Compound	Space group	Case	Method	Result
trigonal V2S3Te	P3m1	-	PBE+D3(BJ)	DOS within ~0.2 eV of EF 0.607 states/eV per atom; spin polarisation near the Fermi level -46.09 %; largest single-site spin moment (m_max) 0.766 Bohr magnetons
Ge (germanium)	-	2D sheet	PW91+SOC	DOS within ~0.2 eV of EF 0.152 states/eV per atom